Calculated properties

r²SCAN+rVV10 predicts that the reaction Si-O + H2S → Si-SH + H-O of one molecule with one Si-O bond in BPSG with an atomic ratio B:P:Si = 3:2:14 (modeled as Si₂₈B₆P₄O₇₅) (before gas exposure, at one 1.62 Å bond chosen for a low TS, where the attacked Si is 4-fold coordinated by O and the leaving O is 2-fold coordinated by Si with a bond angle of 144°) (remark: the glass is a bond-switching model) has a Bader charge of the attacked Si of 3.27 e and a Bader charge of the leaving O of -1.63 e.
r²SCAN+rVV10 gives the reaction Si-H + HCl → Si-Cl + H2 of one molecule with one Si-H bond in silicon-rich a-SiN:H ([H] = 13 at.%, cell composition Si₅₂N₅₆H₁₆) (at one 1.48 Å bond picked for a low transition state, with the attacked Si bonded to 1 H and 3 N, and the leaving H to 1 Si, with the molecule beside it, before it reacts) (remark: the glass is a bond-switching model) a Bader charge of the attacked Si of 2.99 e, a Bader charge of the leaving H of -0.67 e, a Bader charge of the molecule's Cl of -0.43 e and a Bader charge of the transferred H of 0.35 e.
r²SCAN+rVV10 gives the reaction Si-N + HCl → Si-Cl + H-N of one molecule with one Si-N bond in Si₂N₂O with an amorphous structure (at one 1.72 Å bond picked for a low transition state, with the attacked Si bonded to 1 O and 3 N, and the leaving N to 3 Si at angles of 87° and 122° to the bond, before the molecule comes) (remark: a learned potential made the glass) a Bader charge of the attacked Si of 3.13 e and a Bader charge of the leaving N of -2.29 e.
r²SCAN+rVV10 predicts that the reaction Si-O + HBr → Si-Br + H-O of one molecule with one Si-O bond in normal-density amorphous SiO₂ generated by bond switching (before reaction, molecule next to a 1.6 Å scissile bond chosen as representative, where the attacked silicon has 4 O ligands and the leaving oxygen binds 2 Si at 155° to the bond) (remark: the glass is a bond-switching model) has a Bader charge of the attacked Si of 3.27 e, a Bader charge of the leaving O of -1.64 e, a Bader charge of the molecule's Br of -0.10 e and a Bader charge of the transferred H of 0.14 e.